Simulation summary

crystal  space group  method  incompressibility [GPa]
Ti2NbZn  I4/mmm, No. 139  r²SCAN  125
Y3BiS6  P21/m, No. 11  r2SCAN+rVV10  75
Dy3BiO3  C2/m  r²SCAN  106
Fe7RhSe16  R-3, No. 148  r²SCAN  127
YW15Rh48  Fmm2, No. 42  PBEsol  310
ScFe15Pt40  P1, No. 1  r²SCAN  227
Ba3GaN3  P63/m, No. 176  r²SCAN  45
Nb2WMo2  Cmcm, No. 63  r²SCAN  241
Zn2Si2As3P  C2, No. 5  r²SCAN  81
Dy2InGe2  P4/mbm  r²SCAN  76
Y10S19  P42/n, No. 86  r2SCAN+rVV10  91
ordered Ta2Te0.5Se0.5  P4mm, No. 99  r2SCAN+D4  69
TbBiO2Cl2  P4/nmm, No. 129  r2SCAN+rVV10  72
Zr3Zn2O  P4132, No. 213  r²SCAN  134
HgCd2Te2Se  I-4m2, No. 119  r2SCAN+rVV10  46
SrTiTeO6  P312  r²SCAN  103
HfZr4TiSi4  P4/m, No. 83  r²SCAN  141
WO(SO4)2  P21/c  r2SCAN+rVV10  18
MgMn2SnO6  R3, No. 146  r2SCAN+U+rVV10  175
Zr4AsTe5  Cm, No. 8  r2SCAN+rVV10  56
Zn5In2Te8  I-4m2, No. 119  r²SCAN  39
GdY2Ni9  R-3m, No. 166  r²SCAN  144
Ca2BiVO6  Cmc21, No. 36  r²SCAN  69
Ba2YCoO5  P21/c  r2SCAN+U  87